DFT results

HISS run on Al3GaN2AsP (Cm) finished: ΔE_mix vs. Cmm2 Al3GaN2As2 and Cmm2 Al3GaN2P2 = 4.282 meV per atom